cubic WMn₂Ga (Fm3̄m)
functional: PBEsol+DMFT
largest local d moment surviving at long times in the paramagnet: 0.502 Bohr magnetons
highest instantaneous on-site magnetic moment of the d electrons: 1.956 Bohr magnetons
quasiparticle mass enhancement factor m*/m_b: 1.562